First-principles data

chalcopyrite AgInS2, Mo replacing In (Mo_In), 1 in 8 | mTASK | total spin magnetic moment of the cell: 1 Bohr magnetons | maximum site-projected spin moment: 0.862 Bohr magnetons
Ca5Mg4Y in #123, neutral vacancy on the Y sublattice (V_Y), 40-atom cell, from the pure elements | HSE06 (remark: doubtful: it includes the strain energy of another functional's geometry) | energy of formation: 0.83 eV
Y3CuZn2 in #123, (101) surface plane, 6.6 Å film | r2SCAN+D3(BJ)-ATM | D(E) averaged from about 0.2 eV below to about 0.2 eV above E_F: 0.996 states/eV per atom
AlSb in #8, (010) surface plane, 6.4 Å film | WC (remark: doubtful: it includes the strain energy of another functional's geometry) | surface energy σ: 0.47 J/m²
IrRh2Pt in #123, Au replacing Rh (Au_Rh), 1 in 16 | r2SCAN-L | D(E) averaged from about 0.4 eV below to about 0.4 eV above E_F: 1.269 states/eV per atom
Ta4Nb5 in #164 | PET-OMat-S (machine-learned potential) | G_Hill: 17.46 GPa | modulus of elasticity (Hill average): 50.69 GPa | C11: 196.1 GPa | C12: 156.5 GPa | C13: 170.8 GPa | C33: 191.1 GPa
Mg2Zn4S3Se3 in #6, neutral vacancy on the Se sublattice (V_Se) (site 2 of 3), 24-atom cell, from the pure elements | PET-OMAD-S (machine-learned potential) | energy of formation: 3.58 eV
Ga3NAs2 in #25, neutral vacancy on the N sublattice (V_N), 24-atom cell | r2SCAN | calculated highest occupied to lowest unoccupied eigenvalue gap: 0.000 eV
IrCo3Ni in R3m | BEEF-vdW | total magnetic moment per atom: 1.20 μB per atom
TaNi5 in Cmmm, Hf substituting for Ta, 1 in 6 | BEEF-vdW | D(E) averaged from about 0.4 eV below to about 0.4 eV above E_F: 0.902 states/eV per atom
NbMo2Se6, neutral vacancy on the Se sublattice (V_Se) (next to 1 Mo and 2 Nb) in a sheet, 27-atom cell | r2SCAN (remark: doubtful: the moment doesn't fit the electron count, so bands are partly filled on this k-mesh) | total spin magnetic moment of the cell: 1.106 Bohr magnetons | maximum site-projected spin moment: 0.310 Bohr magnetons
In2GaTe3 in #139, (110) surface plane, 12.1 Å film | r2SCAN | surface energy σ: 0.17 J/m²
NbMoCN in P-6m2, neutral Mo vacancy, 32-atom cell | r2SCAN | D(E) averaged from about 0.4 eV below to about 0.4 eV above E_F: 0.405 states/eV per atom
CsLaTe2 in #194, neutral vacancy on the Cs sublattice (V_Cs), 32-atom cell, from the pure elements | PBEsol | energy of formation: 3.07 eV
3R-CuGaO2 | mBEEF | optical absorption threshold at 10 per micron: 2.978 eV | 589 nm reflectivity: 18.07 % | n at 589 nm: 2.479 | imaginary part of the refractive index at 589 nm: 0.000 | n at 193 nm: 1.904 | imaginary part of the refractive index at 193 nm: 0.779
Mo2SeTe3 in P2/m, sheet, 2 layers | r2SCAN+rVV10 | energy of cleavage: 0.38 J/m²